{"formula": "MgLaAg2", "sg": "P63/mmc", "xc": "WC", "theoretical bandgap [eV]": 0.00}
{"formula": "Ir2SrSi2", "sg": "#139", "xc": "PET-OMat-S (machine-learned potential)", "softest optical mode frequency at q = 0 (negative if unstable) [cm^-1]": 128.0}
{"formula": "Pd8Fe2Sb(100) surface", "sg": "#12", "case": "13.3 Å thin film", "xc": "DFT-PBEsol", "average DOS within approximately ±0.2 eV of the Fermi level [states/eV per atom]": 0.668, "spin polarization near the Fermi level [%]": -44.45, "max. atomic spin moment ms [Bohr magnetons]": 3.361}
{"formula": "Sc2AuAg3", "sg": "P4mm", "xc": "r2SCAN+rVV10", "average DOS within approximately ±0.4 eV of the Fermi level [states/eV per atom]": 0.368}
{"formula": "RuTa2", "sg": "#164", "case": "Hf atom occupying a Ta lattice site (next to 5 Ru and 3 Ta), 1 of 24 replaced", "xc": "DFT-r2SCAN", "a [Å]": 4.534, "c [Å]": 5.521, "avg. dopant–NN distance (8 neighbors) [Å]": 2.798, "change in average atomic volume [%]": 0.440}
{"formula": "Al3CuRu2", "sg": "#129", "case": "neutral B in an interstitial position, supercell size: 24 atoms", "xc": "DFT-HSE06", "average DOS within approximately ±0.4 eV of the Fermi level [states/eV per atom]": 0.263}
{"formula": "Al5Ni3Pt2(101) surface", "sg": "#123", "case": "5.8 Å thin film", "xc": "r2SCAN+rVV10", "surface energy γ [J/m²]": 2.34}
{"formula": "AlHg2AgSe4(100) surface", "sg": "#121", "case": "12.0 Å thin film", "xc": "DFT-r2SCAN", "electron affinity (EA) [eV]": 4.92}
{"formula": "BaNiZnAs2", "sg": "I-4m2", "case": "(100) surface, 8.2 Å film", "xc": "vdW-DF3-opt1", "vacuum work function [eV]": 4.00}
{"formula": "MgIn2SnO6", "sg": "R3", "case": "neutral Sn vacancy, 40-atom cell", "xc": "N12-SX", "theoretical largest gap near EF [eV]": 1.454, "theoretical energy of the lowest unoccupied state relative to the highest occupied state [eV]": 0.336, "total spin moment ms of the cell [Bohr magnetons]": 4, "max. atomic spin moment ms [Bohr magnetons]": 0.679}
{"formula": "CoPt3Fe4", "sg": "#2", "xc": "HSE12s", "theoretical bandgap [eV]": 0.00}
{"formula": "WZr2Si2(100) surface", "sg": "#127", "case": "10.0 Å thin film", "xc": "DFT-PBEsol", "average DOS within approximately ±0.2 eV of the Fermi level [states/eV per atom]": 0.794}